First-principles data

According to ωB97M-V//ωB97X-D3(BJ), loss of F⁺ from gas-phase SiHFBrI⁺ leaving neutral SiHBrI (remark: not checked against measurements) has a D(0 K) of 13.99 eV.
At the ωB97M-V//ωB97X-D3(BJ) level, loss of Cl⁺ from gas-phase IrOCl2⁺ leaving neutral IrOCl (remark: not checked against measurements) shows a D(0 K) of 6.15 eV.
At the ωB97M-V//ωB97X-D3(BJ) level, Al(OH)2⁺ → OH⁺ + Al(OH) (gas phase) (remark: not checked against measurements; a structure keeps a stray imaginary mode) shows a D(0 K) of 8.99 eV.
According to ωB97M-V//ωB97X-D3(BJ), the gas-phase dissociation MnCp(OH)⁺ → Mn(OH) + Cp⁺ (remark: not checked against measurements) has a D(0 K) of 3.90 eV.
According to ωB97M-V//ωB97X-D3(BJ), the gas-phase dissociation SnMe3(NCO)⁺ → SnMe3 + NCO⁺ (remark: not checked against measurements) has a D(0 K) of 6.66 eV.
According to ωB97M-V//ωB97X-D3(BJ), the gas-phase dissociation InBr3(py)⁺ → InBr2(py)⁺ + Br (py: pyridine) (remark: not checked against measurements) has a D(0 K) of 0.70 eV.
At the ωB97M-V//ωB97X-D3(BJ) level, F atom loss from gas-phase YF2⁻ to give YF⁻ (remark: not checked against measurements) shows a D(0 K) of 7.26 eV.
According to ωB97M-V//ωB97X-D3(BJ), the reaction HfFCl3⁺(g) → HfCl3⁺(g) + F(g) (remark: not checked against measurements) has a D(0 K) of 3.14 eV.
According to ωB97M-V//ωB97X-D3(BJ), the reaction PtI4⁺(g, rearranged) → PtI3(g) + I⁺(g) (remark: not checked against measurements; includes a large, rough spin-orbit shift) has a D(0 K) of 3.28 eV.
According to ωB97M-V//ωB97X-D3(BJ), the gas-phase dissociation MnMe(CO)2⁺ → Mn(CO)2 + CH3⁺ (remark: not checked against measurements) has a D(0 K) of 5.79 eV.
According to ωB97M-V//ωB97X-D3(BJ), I atom loss from gas-phase WOI⁻ to give WO⁻ (remark: not checked against measurements; includes a large, rough spin-orbit shift; a ground state's spin is unsure) has a D(0 K) of 3.96 eV.
According to ωB97M-V//ωB97X-D3(BJ), the gas-phase dissociation MoCl4(NMe2)⁻ → MoCl4⁻ + NMe2 (remark: not checked against measurements; far from the other functionals) has a D(0 K) of 2.47 eV.
At the ωB97M-V//ωB97X-D3(BJ) level, the gas-phase dissociation SnCl3(StBu)⁻ → SnCl3⁻ + StBu (remark: not checked against measurements) shows a D(0 K) of 0.79 eV.
According to ωB97M-V//ωB97X-D3(BJ), anion dissociation (TiCl3(NH3)⁻ → TiCl2(NH3) + Cl⁻, gas phase) (remark: not checked against measurements) has a D(0 K) of 2.38 eV.
According to ωB97M-V//ωB97X-D3(BJ), the gas-phase dissociation TaCl4(NMe2)⁻ → TaCl4 + NMe2⁻ (remark: not checked against measurements) has a D(0 K) of 4.81 eV.
According to ωB97M-V//ωB97X-D3(BJ), O atom loss from gas-phase AsO2Br⁻ to give AsOBr⁻ (remark: not checked against measurements) has a D(0 K) of 3.98 eV.